Computed values

Within r2SCAN, the ordered Sr₀.₄Ca₀.₆Si(0 1 0) surface in Cmcm, no. 63 is found to have a specific surface energy of 0.5 J/m^2.